the reaction H2O* + O* → 2 OH* on Al/Rh-terminated RhAl(110) precovered with 6.9 Al(CH3) per nm², 1.01 nm² cell; rev-vdW-DF2 (remark: not checked against measurements; an adsorbed state may be short-lived; the surface itself rearranges; the layer rearranges into a higher form than its reference, and a lower one may exist); ΔE$_{rxn}$ (species adsorbed separately) -0.55 eV
reaction Ir(MeCp)(chd)* → Ir(cyclo[C(CH2)CHCHCHCH])(chd)* + H* on Ir(211) precovered with 7.7 NH per nm², 1.82 nm² cell, chd: 1,3-cyclohexadiene; harmonic transition-state theory on rev-vdW-DF2 (remark: this method missed its lab check on clean surfaces' barriers; may be too fast, as any rise to the separated fragments isn't counted); log10 of the probability of reaction per impinging gas molecule at 300 °C, provided the layer does not block it -0.1
4H-SiC (P63mc), Ge on Si's site next to Ti on Si's site, on the hexagonal site of Si and the quasi-cubic site of Si, net spin 0 μB at charge 0 and 1 μB at charge -1; DD-r2SCAN + one-dimensional multiphonon theory with HSE06 coupling (remark: the pair isn't bound at some charges; such values missed their lab check badly, and real capture can be far faster); electron capture cross-section σ$_{n}$ at 300 K via direct multiphonon emission, defect charge q = 0 before capture 9.4e-17 cm²
Ga-Zn-O in the amorphous phase (Ga:Zn at. ratio 1:2), Ga atom (bonded to 4 O at 1.79 to 1.89 Å), non-defective cell, melt-quench realization 5; HSE06 on r2SCAN geometries (remark: such values missed their lab check; a learned potential made the glass; the sign means little, as η is near 1); C_Q(⁷¹Ga) -20.1 MHz
wurtzite CdSe (P63mc) with In on 2.78% of the Cd sites (4.9×10²⁰ cm⁻³), periodic array of neutral dopants, at the undoped r2SCAN+rVV10 lattice, no spin-orbit coupling; TASK on r2SCAN geometries (remark: the same calculation in HSE06 missed its lab check); computed E$_{g}$(charged) − E$_{g}$(neutral) for the undoped host with as many extra electrons in jellium -0.040 eV; increase in the absorption threshold energy on adding the same number of electrons to the undoped host in jellium 1.070 eV; optical mass of the pristine host at the same free-electron density with compensating jellium 0.339 m_e; unscreened plasma frequency of the undoped host with the same number of electrons in a jellium background 1.41 eV
SiMe3(OMe) adsorbed on bare monoclinic HfO2(-111), 0.76 intact molecules per nm²; RPA@PBEsol//r2SCAN+rVV10 (remark: not checked against measurements); E$_{ad}$ (negative values indicate attraction to the surface) -1.16 eV
Al (aluminum) (Fm$\bar{3}$m), randomly placed Sn atoms on Al sites, N$_{defects}$/N$_{sites}$ = 12.0/100; r2SCAN on PBEsol geometries; g(E$_{F}$), electronic density of states per atom at the Fermi level 0.40 states/(eV atom)
rutile tin dioxide, Mo substituting for Sn, total spin moment of 0 μB in the +2 charge state and 1 μB in the +1 charge state; DD-r2SCAN + one-dimensional multiphonon theory with HSE06 coupling (remark: other routes probably dominate; such values missed their lab check badly, and real capture can be far faster); electron capture cross-section σ$_{n}$ at 300 K via direct multiphonon emission, defect charge q = +2 before capture 1.2e-19 cm²
CH3CH(CH3)OH adsorbed on Ru(0001) precovered with 2.9 CH2CHCH2 per nm², 1.02 nm² cell; rev-vdW-DF2 (remark: this method missed its lab check on clean surfaces; it binds differently on the clean surface); ΔE$_{ads}$ relative to the clean surface (positive = weaker adsorption) 0.23 eV
second intermediate in the aqueous cleavage of the Si-O bond of Si(CH3)2(OH)-OSi(OH)3 (a cluster model of a low-k organosilicate) by HF with H3PO4, 3 further explicit waters, etchant at 1 mol/L, its parts already together, associative path; at this point: adduct; ωB97M-V/SMD//B3LYP-D4; Si–O(leaving group) Wiberg bond index 0.44; IAO charge on the central Si atom 1.68 e; IAO partial charge of the leaving oxygen atom -1.01 e; Wiberg bond index of the newly formed Si–F bond 0.41
oxidation reaction of GeH(OH)$_{2}$-SiH$_{3}$ (cluster representation of SiGe) at its Ge–Si bond with the aqueous H$_{2}$O$_{2}$/F⁻ system, +3 explicit H2O, [preassociated etchant] = 1 M, stepwise oxidation; ωB97M-V/SMD//B3LYP-D4 (remark: this method missed its lab check); Gibbs energy of the fifth transition state relative to the separated reactants (Ge-O forms, O-O breaks and 2 H transfers, 25 °C) 65.5 kJ/mol; G(product complex) − G(separated reactants) at 25 °C -452.9 kJ/mol
Ge–Si bond cleavage in Ge(SiH$_{3}$)(OH)F-SiH$_{3}$ (a cluster model of SiGe) by HF$_{2}$⁻ in aqueous solution, 3 extra explicit H2O, [etchant] = 1 M, associative pathway; ωB97M-V/C-PCM//B3LYP-D4 (remark: this method missed its lab check; the change with temperature is unreliable; ωB97M-V's barriers for Ge and SiGe are far above those from measured etch rates); base-10 logarithm of the per-bond Eyring rate in s⁻¹ at 80 °C and an etchant concentration of 1 mol L⁻¹ -9.9